Q: What does MACE-MPA-0 (machine-learned potential) give for the magnesium tin lead arsenide MgSnPbAs<sub>2</sub> (Cm, no. 8)?
A: The volume is 25.9 Å³/atom.

Q: What does HSE give for the zirconium indium boride Zr<sub>2</sub>InB<sub>2</sub> (Cmmm, no. 65)?
A: The volume is 15.2 Å³/atom.